formula, symmetry, case, theory, remark, result
single V adatom on a free-standing pristine GaS monolayer, -, -, RPBE on r2SCAN+rVV10 geometries, not checked against measurements; assumes that the spin changes freely, trans-sheet penetration energy barrier measured from the deepest adsorption or binding site 1.46 eV
beta-Si3N4, P63/m, "interstitial Li, charge +1, no free-carrier scattering, 1e20 defects/cm³, 300 K, relaxation-time approximation", PBEsol (partly with r2SCAN force constants) + T-matrix and Boltzmann transport, "the same calculation in r2SCAN missed its lab check on dopants that give free carriers; the defect's scattering is probably a little low; this method makes the pure crystal's conductivity far too high; rough, as an atom is too loosely held to be harmonic", phonon frequency at 50% thermal conductivity accumulation 4.7 THz; phonon MFP at 50% thermal conductivity accumulation 210 nm
NiSi, Pnma, "free-standing 1.84 nm thick (010) film, 11 atomic layers, with 3.5 O atoms/nm² adsorbed in an ordered layer on the top face, 300 K, current along [001]", RPBE on rescaled r2SCAN geometries, not checked against measurements, width-normalised Sharvin conductance G_Sh/W 8.28 G₀/nm; conductance per unit cross-section in the ballistic limit 0.344 ×10¹⁵ S/m²; area-normalized ballistic conductance relative to bulk 0.702; fraction of bulk conductivity at the same constant scattering time 0.410; ballistic conductance relative to the clean film along the same crystal direction 0.817
ZrO2, Pca21, interstitial Co, DFT-HSE06, -, "d_min(Co–O), q = +4 1.81 Å; d_min(Co–O), q = +3 1.85 Å; d_min(Co–O), q = +2 1.90 Å; d_min(Co–O), q = +1 1.94 Å; d_min(Co–O), q = 0 1.93 Å; d_min(Co–O), q = -1 1.88 Å"
ZnInGaO4, R3m, "Na on In's site, ordered model, charge -2, no free-carrier scattering, 1e20 defects/cm³, 300 K, relaxation-time approximation", HSE06 (partly with r2SCAN force constants) + T-matrix and Boltzmann transport, "the same calculation in r2SCAN missed its lab check on dopants that give free carriers; the defect's scattering is probably a little low; the change in the bonds probably reaches beyond the atoms calculated; the real, disordered material conducts heat much less well", phonon frequency at 50% thermal conductivity accumulation 1.6 THz; phonon MFP at 50% thermal conductivity accumulation 200 nm
adsorbate-free Ir(111), -, "surface Ir atom (bonded to 9 Ir, and to C of the adsorbate; 0.1 Å above the adsorbate-free surface's top heavy atom) beside the adsorbed product of the step SiMe3* → SiMe2* + Me* (earlier: SiMe3(NMe2) dissociates at its bond to NMe2), coverage = 0.98/nm2", r2SCAN+rVV10, the product may have lower forms, smallest bond length d(Ir–Ir) 2.70 Å; longest Ir–Ir bond length 2.77 Å; iridium–carbon bond distance to the adsorbate 2.11 Å
cubic gallium nitride, "F-43m, cubic", "Cd_Ga at the (111) intrinsic stacking fault, in the q = -1 charge state", DFT-r2SCAN, not checked against measurements, "dopant segregation energy at the site closest to the fault plane, taken from the side of the polar fault with the lower dopant energy, negative values meaning segregation is favored 0.097 eV; dopant segregation energy at the most favorable site near the fault, taken from the side of the polar fault with the lower dopant energy, negative values meaning segregation is favored -0.010 eV"
gas-phase reaction WOBr4 + H2 → W(O)HBr3 + HBr, -, -, transition-state theory on ωB97M-V//PBE0-D3(BJ), not checked against measurements, log10 of the effective first-order rate constant in s⁻¹ for 100 Pa of coreactant at 200 °C -8.3; log10 of the effective first-order rate constant in s⁻¹ for 100 Pa of coreactant at 300 °C -6.2; log10 of the effective first-order rate constant in s⁻¹ for 100 Pa of coreactant at 400 °C -4.7
amorphous SiO2 with a surface OH density of 4.1 nm⁻², -, "band of the Si-O stretch of OH bonded to Si (mixed with the motion of the slab's own bonds; the higher in wavenumber of 2 such; one mode per cell) at the reacting site before the step O-H* + SiCl4 → O-SiCl3* + HCl, computational cell 1.5 nm² in area", rev-vdW-DF2, "such values missed their lab check in r2SCAN+rVV10; one small patch, and a learned potential made the glass", ν̃_harm 933 1/cm
an adlayer of atomic Br on Si-terminated TiSi(210) (axes b < c < a), -, 0.97 nm² cell, r2SCAN+rVV10//rev-vdW-DF2, "not checked against measurements; at best metastable in rev-vdW-DF2; may be far too high, as forms that rebuild the surface were set aside", "E_f per adsorbate at 12.3 nm⁻² (average, referenced to Br2(g)) -0.99 eV"
a-HfO2 (6.7 OH/nm²), -, "C atom (bonded to 3 H and Si; one of 2 alike) of intact adsorbed SiMe2(NMe2)2, coverage = 0.84/nm2", r2SCAN+rVV10, "one small patch, and a learned potential made the glass", bond length d(C-H) 1.09 Å; bond length d(C-Si) 1.85 Å; vertical offset Δz from the highest non-H atom of the pre-adsorption surface -0.2 Å
bare (100) face of TiN, -, "intact adsorbed Ta(NMe2)5, coverage = 0.86/nm2", r2SCAN on r2SCAN+rVV10 geometries, -, work function after adsorption 2.57 eV